Task: estimate the r2SCAN + spin-orbit coupling result for C28H22Cl2N2 (space group P-1).
Answer: magnitude of the valence-band spin splitting 0.00 meV, valence-band spin-splitting constant 0.00 eV Å, conduction-band spin splitting 0.00 meV and k-linear conduction-band spin-splitting coefficient 0.00 eV Å

Q: What does r2SCAN + spin-orbit coupling give for CaAg4Cl6 (space group Cm)?
A: The magnitude of the valence-band spin splitting is 36 meV, the valence-band spin-splitting constant is 0.13 eV Å and the conduction-band spin splitting is 0.00 meV.

Q: What does r2SCAN + spin-orbit coupling give for SrAs (space group P-62m)?
A: The magnitude of the valence-band spin splitting is 0.00 meV and the conduction-band spin splitting is 0.00 meV.

Q: What does r2SCAN + spin-orbit coupling give for cesium tetrafluorobromate (space group C2/c)?
A: The magnitude of the valence-band spin splitting is 0.00 meV, the valence-band spin-splitting constant is 0.00 eV Å, the conduction-band spin splitting is 0.00 meV and the k-linear conduction-band spin-splitting coefficient is 0.00 eV Å.

Q: What does r2SCAN + spin-orbit coupling give for LiBaLaSe3 (space group Cmcm)?
A: The magnitude of the valence-band spin splitting is 0.00 meV, the valence-band spin-splitting constant is 0.00 eV Å, the conduction-band spin splitting is 0.00 meV and the k-linear conduction-band spin-splitting coefficient is 0.00 eV Å.

Q: What does r2SCAN + spin-orbit coupling give for Rb2NaTiOF5 (space group I4mm)?
A: The magnitude of the valence-band spin splitting is 0.00 meV and the conduction-band spin splitting is 0.00 meV.

Task: estimate the r2SCAN + spin-orbit coupling result for NaPbBiS3 (space group P21/m).
Answer: magnitude of the valence-band spin splitting 0.00 meV, valence-band spin-splitting constant 0.00 eV Å, conduction-band spin splitting 0.00 meV and k-linear conduction-band spin-splitting coefficient 0.00 eV Å

Q: What does r2SCAN + spin-orbit coupling give for CsHgAsO4 (space group P-1)?
A: The magnitude of the valence-band spin splitting is 0.00 meV, the valence-band spin-splitting constant is 0.00 eV Å, the conduction-band spin splitting is 0.00 meV and the k-linear conduction-band spin-splitting coefficient is 0.00 eV Å.

Q: What does r2SCAN + spin-orbit coupling give for Rb5SbO4Cl2 (space group Amm2)?
A: The magnitude of the valence-band spin splitting is 0.00 meV and the conduction-band spin splitting is 0.00 meV.

Q: What does r2SCAN + spin-orbit coupling give for LiAlGeS4 (space group I-4)?
A: The magnitude of the valence-band spin splitting is 9 meV and the conduction-band spin splitting is 0.00 meV.

Q: What does r2SCAN + spin-orbit coupling give for BaLa2(TeO6)(O2) (space group P-1)?
A: The magnitude of the valence-band spin splitting is 0.00 meV, the valence-band spin-splitting constant is 0.00 eV Å, the conduction-band spin splitting is 0.00 meV and the k-linear conduction-band spin-splitting coefficient is 0.00 eV Å.

Task: estimate the r2SCAN + spin-orbit coupling result for C10H26O6P2Sn (space group P-1).
Answer: magnitude of the valence-band spin splitting 0.00 meV, valence-band spin-splitting constant 0.00 eV Å, conduction-band spin splitting 0.00 meV and k-linear conduction-band spin-splitting coefficient 0.00 eV Å

Q: What does r2SCAN + spin-orbit coupling give for Os2Si3 (space group Pbcn)?
A: The magnitude of the valence-band spin splitting is 0.00 meV, the valence-band spin-splitting constant is 0.00 eV Å, the conduction-band spin splitting is 0.00 meV and the k-linear conduction-band spin-splitting coefficient is 0.00 eV Å.

Q: What does r2SCAN + spin-orbit coupling give for RaTe2 (space group C2/c)?
A: The magnitude of the valence-band spin splitting is 0.00 meV, the valence-band spin-splitting constant is 0.00 eV Å, the conduction-band spin splitting is 0.00 meV and the k-linear conduction-band spin-splitting coefficient is 0.00 eV Å.

Q: What does r2SCAN + spin-orbit coupling give for C6H12N2O4 (space group P21)?
A: The magnitude of the valence-band spin splitting is 3 meV and the conduction-band spin splitting is 0.00 meV.

Task: estimate the r2SCAN + spin-orbit coupling result for scandium(III) selenide (space group R-3m).
Answer: magnitude of the valence-band spin splitting 0.00 meV, valence-band spin-splitting constant 0.00 eV Å, conduction-band spin splitting 0.00 meV and k-linear conduction-band spin-splitting coefficient 0.00 eV Å

Q: What does r2SCAN + spin-orbit coupling give for CsLaGeI6 (space group P312)?
A: The magnitude of the valence-band spin splitting is 80 meV and the conduction-band spin splitting is 24 meV.

Task: estimate the r2SCAN + spin-orbit coupling result for SrCuScTe3 (space group Cmcm).
Answer: magnitude of the valence-band spin splitting 0.00 meV, valence-band spin-splitting constant 0.00 eV Å, conduction-band spin splitting 0.00 meV and k-linear conduction-band spin-splitting coefficient 0.00 eV Å

Q: What does r2SCAN + spin-orbit coupling give for eulytine (bismuth orthosilicate)?
A: The magnitude of the valence-band spin splitting is 0.00 meV and the conduction-band spin splitting is 39 meV.

Task: estimate the r2SCAN + spin-orbit coupling result for C22H24N2O18 (space group P-1).
Answer: magnitude of the valence-band spin splitting 0.00 meV, valence-band spin-splitting constant 0.00 eV Å, conduction-band spin splitting 0.00 meV and k-linear conduction-band spin-splitting coefficient 0.00 eV Å

Task: estimate the r2SCAN + spin-orbit coupling result for TlBiOSe (space group P4/nmm).
Answer: magnitude of the valence-band spin splitting 0.00 meV, valence-band spin-splitting constant 0.00 eV Å, conduction-band spin splitting 0.00 meV and k-linear conduction-band spin-splitting coefficient 0.00 eV Å

Q: What does r2SCAN + spin-orbit coupling give for NaLiBe2F6 (space group C2/c)?
A: The magnitude of the valence-band spin splitting is 0.00 meV, the valence-band spin-splitting constant is 0.00 eV Å, the conduction-band spin splitting is 0.00 meV and the k-linear conduction-band spin-splitting coefficient is 0.00 eV Å.

Task: estimate the r2SCAN + spin-orbit coupling result for NaRhSe2 (space group P-3m1).
Answer: magnitude of the valence-band spin splitting 0.00 meV, valence-band spin-splitting constant 0.00 eV Å, conduction-band spin splitting 0.00 meV and k-linear conduction-band spin-splitting coefficient 0.00 eV Å

Task: estimate the r2SCAN + spin-orbit coupling result for SiAsH (space group Pm).
Answer: magnitude of the valence-band spin splitting 9 meV, conduction-band spin splitting 0.00 meV and k-linear conduction-band spin-splitting coefficient 0.11 eV Å

Q: What does r2SCAN + spin-orbit coupling give for SbBO3 (space group Cc)?
A: The magnitude of the valence-band spin splitting is 6 meV and the conduction-band spin splitting is 140 meV.

Task: estimate the r2SCAN + spin-orbit coupling result for PaSBr3 (space group C2/m).
Answer: magnitude of the valence-band spin splitting 0.00 meV, valence-band spin-splitting constant 0.00 eV Å, conduction-band spin splitting 0.00 meV and k-linear conduction-band spin-splitting coefficient 0.00 eV Å

Task: estimate the r2SCAN + spin-orbit coupling result for Sr2GaTaO6 (space group C2/m).
Answer: magnitude of the valence-band spin splitting 0.00 meV, valence-band spin-splitting constant 0.00 eV Å, conduction-band split-off energy 0.36 eV, conduction-band spin splitting 0.00 meV and k-linear conduction-band spin-splitting coefficient 0.00 eV Å

Q: What does r2SCAN + spin-orbit coupling give for C13H11N7O3 (space group P2/c)?
A: The magnitude of the valence-band spin splitting is 0.00 meV, the valence-band spin-splitting constant is 0.00 eV Å, the conduction-band spin splitting is 0.00 meV and the k-linear conduction-band spin-splitting coefficient is 0.00 eV Å.

Q: What does r2SCAN + spin-orbit coupling give for Sr2PdSn2O8 (space group C2/m)?
A: The magnitude of the valence-band spin splitting is 0.00 meV, the valence-band spin-splitting constant is 0.00 eV Å, the conduction-band spin splitting is 0.00 meV and the k-linear conduction-band spin-splitting coefficient is 0.00 eV Å.

Q: What does r2SCAN + spin-orbit coupling give for In(SeO3)Cl (space group Pbca)?
A: The magnitude of the valence-band spin splitting is 0.00 meV, the valence-band spin-splitting constant is 0.00 eV Å, the conduction-band spin splitting is 0.00 meV and the k-linear conduction-band spin-splitting coefficient is 0.00 eV Å.

Task: estimate the r2SCAN + spin-orbit coupling result for TlBiP2S7 (space group P21/c).
Answer: magnitude of the valence-band spin splitting 0.00 meV, valence-band spin-splitting constant 0.00 eV Å, conduction-band spin splitting 0.00 meV and k-linear conduction-band spin-splitting coefficient 0.00 eV Å

Q: What does r2SCAN + spin-orbit coupling give for Cs4AuHCl2 (space group P2/m)?
A: The magnitude of the valence-band spin splitting is 0.00 meV, the valence-band spin-splitting constant is 0.00 eV Å, the conduction-band spin splitting is 0.00 meV and the k-linear conduction-band spin-splitting coefficient is 0.00 eV Å.